Simulation summary

| formula | symmetry | functional | magnetization M [μB/atom] |
|---|---|---|---|
| Cd4Pd2MgCa2Na | P4/mbm, #127 | r2SCAN | 0.00 |
| MgBe2As2 (magnesium beryllium arsenide) | P-3m1, #164 | r2SCAN | 0.00 |
| Ca2YS3 (calcium yttrium sulfide) | C2/m, #12 | r2SCAN | 0.00 |
| NiCd2 intermetallic | P4/mmm, #123 | r2SCAN | 0.00 |